{"formula": "Mg4Ce2PtCu", "sg": "Amm2", "case": "+3.38% shear strain between [100] and [010]", "xc": "PET-OMat-S (machine-learned potential)", "energy relative to the unstrained cell [meV/atom]": 4.016, "shear stress [GPa]": 1.676}
{"formula": "Sc4Al3N7", "sg": "R3m", "xc": "PET-OMAD-S (machine-learned potential)", "lowest optical phonon at the zone centre (negative if imaginary) [cm⁻¹]": 95.01}
{"formula": "alpha-tin selenide", "case": "-0.75% uniaxial strain along [001]", "xc": "r2SCAN+rVV10", "mean electron mass [electron masses]": 0.21}
{"formula": "barium zirconate", "sg": "I4/mcm", "case": "+4.5% shear strain between [100] and [001]", "xc": "WC", "mean electron mass [electron masses]": 0.49}
{"formula": "Sr2PbB3P3O15", "sg": "C2", "case": "+2% uniaxial strain along [100]", "xc": "DFT-r2SCAN", "energy relative to the unstrained cell [meV/atom]": 1.762, "uniaxial stress, positive in tension [GPa]": 2.666}
{"formula": "AgAu4PdSn2", "sg": "Pm", "xc": "SevenNet-l3i5 (machine-learned potential)", "volume [Å³ per atom]": 19.6}
{"formula": "Sc4AsSe4", "sg": "C2/m", "xc": "MS1", "computed band gap [eV]": 0.00}
{"formula": "CeNF", "sg": "R-3m", "xc": "DFT-HSE06", "computed smallest direct gap [eV]": 2.260, "hole mass (harmonic mean over directions) [m_e]": 1.207}